DFT (r2SCAN) run on Bi3AlSb2O11 (Pc) finished: net magnetic moment μ = 0.00 μ_B/atom
DFT (r2SCAN) run on tetragonal FeCrTeO6 (P42nm) finished: net magnetic moment μ = 0.22 μ_B/atom
DFT (r2SCAN) run on hexagonal Nb3S4 (P63/m) finished: net magnetic moment μ = 0.00 μ_B/atom
DFT (r2SCAN) run on orthorhombic In2AlN3 (Cmc21) finished: net magnetic moment μ = 0.00 μ_B/atom
HSE06+D3 run on chalcopyrite copper gallium telluride (I-42d) finished: net magnetic moment μ = 0.00 μ_B/atom
hybrid DFT (HSE06) run on NiTa2O6 (P42/mnm) finished: net magnetic moment μ = 0.00 μ_B/atom
vdW-DF-cx run on tetragonal CdZnSn2Sb4 (I-4) finished: net magnetic moment μ = 0.00 μ_B/atom
DFT (r2SCAN) run on post-perovskite sodium magnesium fluoride finished: net magnetic moment μ = 0.00 μ_B/atom
DFT (r2SCAN) run on monoclinic Dy6InS4 (C2/m) (remark: 4f moments left out) finished: net magnetic moment μ = 0.00 μ_B/atom
r2SCAN+rVV10 run on KMgBr3 (P63/mmc) finished: net magnetic moment μ = 0.00 μ_B/atom
DFT (r2SCAN) run on hexagonal Au2Bi3 (P63/mmc) finished: net magnetic moment μ = 0.00 μ_B/atom
DFT (r2SCAN) run on hexagonal Sc2Mn3Cu9As7 (P-6) (remark: the magnetic order is undecided) finished: net magnetic moment μ = 0.00 μ_B/atom